DFT results

DFT-r2SCAN gives Sc2AgGe2 in P4/mbm a ρ of 6.09 g/cm³, a formation energy with respect to competing phases of 41 meV atom⁻¹, an E_coh of 4.41 eV/atom and a DOS(E_F) of 0.51 per eV per atom. DFT-r2SCAN predicts that AgP in F-43m has a ρ of 5.29 g/cm³, an E_coh of 2.51 eV/atom and a DOS(E_F) of 0.694 per eV per atom. Experiment gives VOCl (Pmmn) a density of 3.45 g/cm³ (X-ray density). r2SCAN+rVV10 predicts that vanadium(III) oxychloride in Pmmn has a ρ of 3.49 g/cm³, a formation energy with respect to competing phases of -3 meV atom⁻¹ and an E_coh of 5.30 eV/atom. DFT-r2SCAN gives Cs2CaI4 in I4/mmm a ρ of 3.73 g/cm³, a formation energy with respect to competing phases of 16 meV atom⁻¹ and an E_coh of 3.04 eV/atom. DFT-r2SCAN gives CaYO(BO3) in Pnma a ρ of 3.77 g/cm³, a formation energy with respect to competing phases of -8 meV atom⁻¹ and an E_coh of 6.78 eV/atom. DFT-r2SCAN gives Ti3Ge in I-4 a ρ of 5.36 g/cm³, a formation energy with respect to competing phases of 16 meV atom⁻¹, an E_coh of 4.97 eV/atom and a DOS(E_F) of 0.82 per eV per atom. DFT-PBEsol gives Ti2NbSi in Cmcm a ρ of 5.65 g/cm³, a formation energy with respect to competing phases of 42 meV atom⁻¹ and a DOS(E_F) of 0.72 per eV per atom. DFT-r2SCAN gives Mg3CuGa3 in Imm2 a ρ of 4.62 g/cm³, a formation energy with respect to competing phases of 42 meV atom⁻¹, an E_coh of 2.66 eV/atom and a DOS(E_F) of 0.25 per eV per atom. DFT-r2SCAN predicts that Dy4As3S in I4/mmm has a ρ of 7.99 g/cm³, a formation energy with respect to competing phases of 0 meV atom⁻¹ and a DOS(E_F) of 0.20 per eV per atom. DFT-r2SCAN predicts that BaGaN in C2/m has a ρ of 5.19 g/cm³, a formation energy with respect to competing phases of 46 meV atom⁻¹, an E_coh of 3.85 eV/atom and a DOS(E_F) of 0.24 per eV per atom. DFT-r2SCAN gives La36TaW5O72 in P-1 a ρ of 6.59 g/cm³, a formation energy with respect to competing phases of 8 meV atom⁻¹, an E_coh of 6.96 eV/atom and a DOS(E_F) of 0.22 per eV per atom. r2SCAN+D4 predicts that Ce2SiBr2 in R-3m has a ρ of 4.75 g/cm³ and a formation energy with respect to competing phases of 5 meV atom⁻¹.